monoclinic HfO2, Ir interstitial (Ir_i), net spin moment: 0 μB for charge +1, 1 μB for charge 0
functional: DD-r2SCAN
remark: one charge is never the lowest (negative U); such values missed their lab check
E(q = +1, R_eq of q = 0) − E(q = +1, R_eq of q = +1): 2.11 eV
Huang–Rhys factor on the q = +1 potential energy surface, starting from the q = 0 structure: 85
1D effective phonon energy ħΩ, charge +1, +1/0 CCD: 22 meV
E(q = 0, R_eq of q = +1) − E(q = 0, R_eq of q = 0): 0.79 eV
Huang–Rhys factor on the q = 0 potential energy surface, starting from the q = +1 structure: 30
1D effective phonon energy ħΩ, charge 0, +1/0 CCD: 19 meV